Computed values

[r2SCAN+rVV10] C4H6AgN3 [Pna21]: m*_DOS (electrons) = 1.7 m_e, effective density of states in the conduction band at 300 K = 5.7e+19 per cm³, energy of the next conduction band above the lowest one = 0.00 eV, mh = 2.1 m_e, mdh* = 2.2 m_e, effective density of states at the valence band edge at 300 K = 7.9e+19 per cm³